Calculated properties

1. calcium metatantalate (CaTa2O6) in #123: DFT (LDA) G_Hill 97.25 GPa, aggregate Young's modulus Y (VRH) 254.8 GPa, elastic stiffness constant C11 469.4 GPa, elastic stiffness constant C12 59.84 GPa, elastic stiffness constant C13 113.6 GPa
2. AgIn2BiI6 in #146: DFT (r2SCAN) theoretical minimum direct band gap 1.757 eV
3. W2CoIrNi2Si6 in #42: DFT-PBEsol mean atomic volume 14 Å3/atom
4. BeMg3Te4 in #8: r²SCAN+D3(BJ)-ATM (remark: doubtful: it includes the strain energy of another functional's geometry) ΔEf -0.8 eV/atom
5. CdZn3Te3Se in #25: MACE-MPA-0 (machine-learned potential) polycrystalline shear wave velocity 1.861 km s⁻¹, Debye temperature ΘD from the average sound velocity 199.9 K
6. KNaTa2O6 in #225: r²SCANh theoretical Eg 3.5 eV
7. K6OPo2 in #164: rev-vdW-DF2 conduction-band effective mass 0.20 m₀
8. BaZn3O4 in #65: DFT-PBEsol lowest zone-center optical phonon frequency (negative if imaginary) -85.06 cm⁻¹
9. KFeI4 in #81: TASK net magnetic moment μ 0.0 Bohr magnetons per atom
10. SnSi2Ge in #8: DFT (r2SCAN) theoretical Eg 0.4 eV
11. rock-salt NbC in Fm-3m: BEEF-vdW DOS near EF (about ±0.2 eV) 0.375 states/eV per atom, mean Fermi speed 7.904 10⁵ m/s
12. CaAuMnSi2 in #119: r²SCAN+rVV10 mean atomic volume 18 Å3/atom